{"compound": "Na₂Lu₂B₂TeO₁₀", "space_group": "No. 14", "method": "DFT (r2SCAN)", "ρ [g/cm3]": 5.91, "energy above the convex hull of competing phases [meV atom⁻¹]": -27, "cohesive energy Ec [eV atom⁻¹]": 5.80}
{"compound": "1:2 ordered perovskite Ba₃MgTa₂O₉", "method": "DFT (r2SCAN)", "ρ [g/cm3]": 7.62, "energy above the convex hull of competing phases [meV atom⁻¹]": -69, "cohesive energy Ec [eV atom⁻¹]": 6.58, "expt.": "density = 7.637 g/cm³ (perovskite, theoretical density from lattice constants)"}
{"compound": "antiperovskite Ca3PbO", "space_group": "Pm-3m", "method": "DFT (r2SCAN)", "ρ [g/cm3]": 5.04, "energy above the convex hull of competing phases [meV atom⁻¹]": -47, "cohesive energy Ec [eV atom⁻¹]": 4.15}
{"compound": "KGe", "space_group": "No. 142", "method": "DFT (r2SCAN)", "ρ [g/cm3]": 2.97, "energy above the convex hull of competing phases [meV atom⁻¹]": 10, "cohesive energy Ec [eV atom⁻¹]": 2.64, "expt.": "KGe (cubic, P-43n): density = 2.78 g/cm³"}
{"compound": "Na2Bi4O7", "space_group": "P-1", "method": "r²SCAN+rVV10", "ρ [g/cm3]": 6.89, "energy above the convex hull of competing phases [meV atom⁻¹]": 131, "cohesive energy Ec [eV atom⁻¹]": 3.82}
{"compound": "CaGaN", "space_group": "No. 129", "method": "r²SCAN+rVV10", "ρ [g/cm3]": 4.37, "energy above the convex hull of competing phases [meV atom⁻¹]": -9, "cohesive energy Ec [eV atom⁻¹]": 4.25, "DOS at EF [per eV per atom]": 0.14, "expt.": "CaGaN (phase not stated): density = 4.268 g/cm³ (tetragonal, X-ray density)"}
{"compound": "Zn₂GaO₂N", "space_group": "No. 36", "method": "DFT (r2SCAN)", "ρ [g/cm3]": 5.85, "energy above the convex hull of competing phases [meV atom⁻¹]": 6, "cohesive energy Ec [eV atom⁻¹]": 4.02}
{"compound": "La4Ir2Se", "space_group": "R-3m", "method": "optB86b-vdW", "ρ [g/cm3]": 8.16, "energy above the convex hull of competing phases [meV atom⁻¹]": 39, "DOS at EF [per eV per atom]": 0.28}
{"compound": "Ca₂Rh₂Al", "space_group": "No. 15", "method": "DFT (r2SCAN)", "ρ [g/cm3]": 5.02, "energy above the convex hull of competing phases [meV atom⁻¹]": 10, "cohesive energy Ec [eV atom⁻¹]": 4.39, "DOS at EF [per eV per atom]": 0.39}
{"compound": "Na₂SiS₃", "space_group": "No. 36", "method": "DFT (r2SCAN)", "ρ [g/cm3]": 1.97, "energy above the convex hull of competing phases [meV atom⁻¹]": 32, "cohesive energy Ec [eV atom⁻¹]": 3.78}
{"compound": "zinc-blende AlAs", "space_group": "F-43m", "method": "r²SCAN+rVV10", "ρ [g/cm3]": 3.72, "energy above the convex hull of competing phases [meV atom⁻¹]": -608, "cohesive energy Ec [eV atom⁻¹]": 4.01, "expt.": "density = 3.76 g/cm³ (cubic, 300 K), cohesive energy = 179 kcal/mol (zincblende)"}
{"compound": "Rh4SnSb", "space_group": "Pmn21", "method": "DFT (r2SCAN)", "ρ [g/cm3]": 11.38, "energy above the convex hull of competing phases [meV atom⁻¹]": 9, "cohesive energy Ec [eV atom⁻¹]": 4.96, "DOS at EF [per eV per atom]": 0.76}